Calculations on an O atom (of a hydroxyl; neighbours Zn at 2.05 Å (which has 4 O), Ga at 2.06 Å (5 O), In at 2.59 Å (6 O); H at 0.976 Å; 0.98 Å from the defect) at interstitial H (charge +1; as a hydroxyl; nearest metals Ga at 2.4 Å, Zn at 2.5 Å, Zn at 2.6 Å, In at 2.9 Å and Zn at 2.9 Å) in a-InGaZnO4 (cooling rate 270 K/ps) (1 eV broadening applied, energy calibrant: measured ZnO peak) with r2SCAN with a full core hole (remark: not checked against measurements; a learned potential made the glass; includes a lasting rearrangement of the glass) yield a peak absorption cross section at the oxygen K edge (1st peak out of 2) of 1.46 Mb and a X-ray absorption cross-section σ at the 2nd of 2 O K-edge peaks of 0.53 Mb.